Task: estimate the HSE06 ΔSCF on r2SCAN+rVV10 geometries result for a surface Zn atom (bonded to 4 O; 1.3 Å below the adsorbate-free surface's top heavy atom; one of 3 alike) beside intact adsorbed SiH2I2 on (0001)-oriented wurtzite-phase ZnO, surface-hydroxylated to 5.6 bridging OH groups/nm² (adsorption density 0.92 nm⁻²) (remark: its lab check passed, but had no case like this; the slab has an unscreened polarization field; the slab's own field lowers the top's lines by roughly 0.2 eV against the substrate's; at best metastable, as a reacted form is lower; a bond of the surface opens).
Answer: E_B(Zn 2p3/2) − E_B(substrate Zn 2p3/2) 0.65 eV